{"formula": "TiN(100) with each replaced N exchanged for 3 Cl, 2.8 per nm², starting from the bare surface", "case": "recoil ejection of TiCl4 from the surface, TiCl4 incl. shared ligands, outward surface-normal kick, 1 Ti-N, 4 Cl-Ti surface bonds, Ti 0.48 Å below the top atom, 0.71 nm² cell, 0 K", "xc": "DFT (r2SCAN)", "mean Bader charge on the bonded Ti neighbors before the kick [e]": 1.76}
{"formula": "otherwise adsorbate-free AlN(10-10)", "case": "reaction OH* + H* → O* + H2(g) (elimination from an adsorbed fragment; the group's H leaves with the other site's H, and its O atom bonds to that site) at two bonded surface atoms (Al-OH and N-H), 1.23 nm² supercell", "xc": "transition-state theory on HSE06-D3(BJ)//r2SCAN+rVV10", "remark": "not checked against measurements; its electronic state is in doubt; this method's largest rise lies between other states", "barrier-crossing rate constant at 1100 °C expressed as log10(k/s⁻¹)": -4.5, "barrier-crossing rate constant at 1350 °C expressed as log10(k/s⁻¹)": -1.8, "barrier-crossing rate constant at 1600 °C expressed as log10(k/s⁻¹)": 0.1}